We ran rev-vdW-DF2 on hexagonal Ge2Sb2Te5 (uniaxial strain ∥ [1-100]: +1%, transverse dimensions constant) and found that its E(ε) − E(0) is 0.743 meV/atom and its uniaxial stress σ (positive in tension) is 0.815 GPa.
We ran PET-MAD-S 1.6 (machine-learned potential) on monoclinic platinum zinc cobalt oxide Pt2ZnCoO4 (P2/m) (ε_biax = -3% in the (100) plane) and found that its E(ε) − E(0) is 26.81 meV/atom and its mean in-plane stress (negative in compression) is -13.67 GPa.
We ran DFT (r2SCAN) on orthorhombic barium strontium titanium oxide Ba2SrTi3O9 (Cmmm) (under uniaxial strain of -1.2% in the [100] direction) and found that its E(ε) − E(0) is 1.846 meV/atom and its uniaxial stress σ (positive in tension) is -3.694 GPa.
When tetragonal ordered Ba0.5Ca0.5CrO3 (P4/mmm) (ε_biax = -1% in the (001) plane) is calculated with MACE-MPA-0 (machine-learned potential) (remark: not the ground state), the E(ε) − E(0) is 1.761 meV/atom and the mean in-plane stress (negative in compression) is -2.358 GPa.
We ran DFT (PBEsol) on trigonal ordered Ga0.5Al0.5N (P3m1) (under uniaxial strain of +0.5% in the [1-100] direction) and found that its E(ε) − E(0) is 0.240 meV/atom and its uniaxial stress σ (positive in tension) is 1.518 GPa.
We ran SevenNet-0 (machine-learned potential) on wurtzite InAs (ε_biax = +2% in the (0001) plane) and found that its E(ε) − E(0) is 4.769 meV/atom and its mean in-plane stress (negative in compression) is 1.227 GPa.
We ran MACE-MPA-0 (machine-learned potential) on tetragonal intermetallic MnFe (P4/mmm) (under uniaxial strain of +0.8% in the [001] direction) and found that its E(ε) − E(0) is 0.424 meV/atom and its uniaxial stress σ (positive in tension) is 1.623 GPa.
When a sheet of B2PN (-3% biaxial strain in its plane) is calculated with DFT (r2SCAN), the E(ε) − E(0) is 52.76 meV/atom and the mean normal membrane stress (tension positive) is -8.624 N/m.
We ran rigid-ion Morse (force field) on BaSrTi2O6 (Fm-3m) (+3% uniaxial strain along [111], other dimensions held) and found that its E(ε) − E(0) is 11.19 meV/atom and its uniaxial stress σ (positive in tension) is 9.345 GPa.
When orthorhombic ordered Ba0.5Sr0.5Zr0.5Ti0.5O3 (Pmm2) ((001) in-plane biaxial strain of +4.5%, no out-of-plane cell relaxation) is calculated with rigid-ion Morse (force field) (remark: doubtful), the E(ε) − E(0) is 60.95 meV/atom and the mean in-plane stress (negative in compression) is 14.02 GPa.
When AlTi2N MAX phase (ε_biax = -0.8% in the (0001) plane) is calculated with SevenNet-0 (machine-learned potential), the E(ε) − E(0) is 1.195 meV/atom and the mean in-plane stress (negative in compression) is -1.811 GPa.
When tetragonal yttrium scandium indium nitride YSc2InN4 (I-4m2) ((001) in-plane biaxial strain of +1.5%, no out-of-plane cell relaxation) is calculated with optB88-vdW, the E(ε) − E(0) is 7.127 meV/atom and the mean in-plane stress (negative in compression) is 5.701 GPa.